First-principles data

[PBE] ordered Cd0.5Hg0.5S (space group No. 156), (11-20) face, 6.3 Å thick film: mean distance to the nearest neighbour = 2.500 Å, distance between the film's outermost nuclei = 4.488 Å, shortest distance between two atoms = 2.460 Å
[PBE] CdAs (space group No. 61), (001) face, 12.2 Å thick film: mean distance to the nearest neighbour = 2.567 Å, distance between the film's outermost nuclei = 10.06 Å, shortest distance between two atoms = 2.489 Å
[PBEsol] AuCuSn2 (space group Pnnm), (010) surface, 7.3 Å film: mean distance to the nearest neighbour = 2.645 Å, distance between the film's outermost nuclei = 5.478 Å, shortest distance between two atoms = 2.624 Å
[r2SCAN] Ga5PAs2Sb2 (space group No. 160), (11-20) face, 8.2 Å thick film: mean distance to the nearest neighbour = 2.468 Å, distance between the film's outermost nuclei = 7.284 Å, shortest distance between two atoms = 2.317 Å